Compound; Space group; System; Functional; Lowest optical phonon at the zone centre (negative if imaginary) [cm⁻¹]
BaSnO2; Pmmn; -; SevenNet-0 (machine-learned potential); 33.38
CaCl2-type platinic oxide; -; -4.5% uniaxial strain along [001], other dimensions held; PET-OMAD-S+D3(BJ) (machine-learned potential); 185.0